First-principles data

- In8Sn3 (space group C2/m): DFT (PBEsol) heat of formation 0.00 eV per atom
- TiPtAu7 (space group Imm2): r²SCAN+SOC N(E) within ~0.4 eV of EF 0.605 states/eV per atom
- Hf5Pd3 (space group P4/mmm): MACE-MPA-0 (machine-learned potential) heat of formation -0.55 eV per atom
- TlHgAsS3 (space group Cmce): DFT (PBEsol) heat of formation -0.23 eV per atom
- La4Ga2Al (10-11) (space group R-3m), 8.8 Å slab: r2SCAN meta-GGA mean nearest-neighbour distance 3.071 angstrom, vertical distance between the film's topmost and bottommost nuclei 7.679 angstrom, separation of the closest pair of atoms 2.970 angstrom
- Na2LaYSe4 (space group P2/m), neutral Na vacancy (site 2 of 2), 32-atom cell, from the pure elements: r2SCAN meta-GGA energy of formation 3.75 eV
- La8Ga2Si (space group P-1), neutral lanthanum-site vacancy (next to 1 Ga, 3 La and 2 Si), 33 atoms/cell: HSE06 hybrid DFT N(E) within ~0.4 eV of EF 0.801 states/eV per atom
- V2Ir3Zn (space group P4/mmm), neutral antisite zinc on the vanadium sublattice, 24 atoms/cell: HSE06 hybrid DFT N(E) within ~0.4 eV of EF 0.508 states/eV per atom
- BaMg2AuAg (space group I4mm): mBEEF (remark: doubtful: it includes the strain energy of another functional's geometry) heat of formation -0.52 eV per atom
- Ir4Co6NiPtAl4 (space group Fmmm): SOGGA (remark: doubtful: it includes the strain energy of another functional's geometry) Ir2Co3NiAl2–Ir2Co3PtAl2 mixing energy (Pmmm endmembers as reference) 5.704 meV atom⁻¹
- φ-AgIn2, hafnium incorporated on the indium sublattice, 1/16 substitution: DFT (PBEsol) ΔE_sub 0.46 eV
- Sc2In3AlN6 (space group P2/m), Pb substituting for In (site 1 of 2), 1 in 6: SevenNet-l3i5+D3(BJ) (machine-learned potential) ΔE_sub 1.94 eV